compound & case & functional & remark & initial-state O 1s binding-energy shift (relative to its element's mean in the defect-free film) [eV] & initial-state O 1s binding-energy shift (relative to the same atom without the defect) [eV] \\
\hline
low-density non-crystalline InGaZnO4 (mass density 4.75 g/cm³) & O atom (bonded to 3 Ga and 1 Zn; 3.61 Å from the defect) at an O vacancy holding one H (charge +1; as H on metal; the missing O was bonded to 2 In and 1 Ga; nearest metals Ga at 1.8 Å, In at 2.3 Å, In at 2.4 Å, Ga at 3.3 Å and Zn at 3.4 Å) & DFT-r2SCAN & not checked against measurements; a learned potential made the glass; without the cell's charged background, about 0.2 eV higher per unit of positive charge; with the core hole its sign may differ & 1.26 & 0.01 \\